First-principles data

Q: What does r2SCAN+rVV10 give for NiZn₂As₂Br₂ [No. 164] (remark: the magnetic order is undecided)?
A: The magnetic moment is 0.00 μB/atom.

Task: estimate the r2SCAN result for Cr₃Co₂₇Pt₁₀ [No. 187].
Answer: bulk modulus 207 GPa

Q: What does HSE06 give for Sr₂NbMoO₆ [No. 14]?
A: The formation energy is -2.74 eV/atom.

Task: estimate the r2SCAN+U result for Ba₅Ti₈ReO₂₃ [No. 1].
Answer: magnetisation with spins free to turn 0.00 T and net moment per magnetic atom with spins free to turn 0.00 μB

Q: What does r2SCAN give for TiIr₂O₆ [No. 12]?
A: The magnetic moment is 0.00 μB/atom.

Task: estimate the r2SCAN result for CoNi [No. 227].
Answer: calculated band gap 0.00 eV

Q: What does r2SCAN+rVV10 give for Lu₂Bi₃ [No. 129]?
A: The volume is 29.2 Å³/atom.

Task: estimate the r2SCAN+rVV10 result for Mn₃CoSb₅ [No. 156].
Answer: volume 21.3 Å³/atom

Q: What does r2SCAN give for FeVO₃ [No. 33]?
A: The density is 4.90 g/cm³, the energy above competing phases is 28 meV/atom and the cohesive energy is 5.73 eV/atom.

Task: estimate the r2SCAN+rVV10 result for BaCu₂Te₂ [No. 139].
Answer: magnetic moment 0.00 μB/atom

Q: What does r2SCAN+rVV10 give for TiRu2O7 [P21/c]?
A: The density is 5.62 g/cm³, the energy above competing phases is 59 meV/atom and the cohesive energy is 5.53 eV/atom.

Task: estimate the PBEsol result for Fe₄Be₃Si [No. 140].
Answer: volume 9.4 Å³/atom

Q: What does HSE06 give for Si3O5NH [Cm]?
A: The calculated least direct gap is 6.60 eV.

Task: estimate the r2SCAN result for SrScCoRuAg [No. 6].
Answer: formation energy -0.28 eV/atom

Task: estimate the r2SCAN result for SrSc₂TiS₆ [No. 14].
Answer: formation energy -1.97 eV/atom

Q: What does r2SCAN give for ZnInGeN₃ [No. 33]?
A: The density is 6.45 g/cm³, the energy above competing phases is 24 meV/atom and the cohesive energy is 3.92 eV/atom.

Q: What does r2SCAN give for Ca2RhSi [Cmcm]?
A: The formation energy is -0.59 eV/atom.

Task: estimate the HSE06 fit to orders result for CrMoO₃ [No. 147] (transition: Néel).
Answer: mean-field Néel temperature by the fit to orders in HSE06 2413 K and Curie-Weiss temperature by the fit to orders in HSE06 -904 K

Q: What does r2SCAN+U give for Ba3Fe4O9 [Im-3]?
A: The shear modulus is 32 GPa and the Young's modulus is 87 GPa.

Q: What does r2SCAN give for PbMg₂O₄ [No. 51]?
A: The shear modulus is 53 GPa and the Young's modulus is 142 GPa.

Task: estimate the r2SCAN+rVV10 result for AgSn₂Bi₃ [No. 164].
Answer: formation energy 0.06 eV/atom

Task: estimate the r2SCAN+rVV10 result for 3C-germanium carbide.
Answer: density 5.93 g/cm³ and cohesive energy 5.55 eV/atom

Task: estimate the r2SCAN result for Al₂WO₆ [No. 150].
Answer: density 6.46 g/cm³, energy above competing phases 70 meV/atom and cohesive energy 6.36 eV/atom

Q: What does r2SCAN+rVV10 give for Bi₃GaSe₆ [No. 6]?
A: The density is 6.72 g/cm³, the energy above competing phases is 43 meV/atom and the cohesive energy is 3.15 eV/atom.